α-quartz O$_2$Si (space group P3$_2$21, #154), (N$_{O}$ + F$_{i}$) complex, charge +1, spin 1/2, about C1 symmetry, nucleus: O with 2 Si at 1.58 to 1.64 Å, 2.63 Å from the atom with the most spin
functional: hybrid DFT (HSE06)
principal ¹⁷O hyperfine value (smallest in size): -0.91 MHz
principal ¹⁷O hyperfine value (middle in size): -1.05 MHz
principal ¹⁷O hyperfine value (largest in size): -12.6 MHz
core-polarization part of the isotropic ¹⁷O hyperfine coupling: 2.92 MHz